DFT results

At the B3LYP level, orthorhombic AuYOS [Cmme] (under biaxial strain of +2% in the (001) plane) shows a calculated VBM–CBM gap of 1.70 eV.
According to HSE06+D3, tetragonal Bi2Ag2O2SSe [P4mm] has a calculated VBM–CBM gap of 1.21 eV.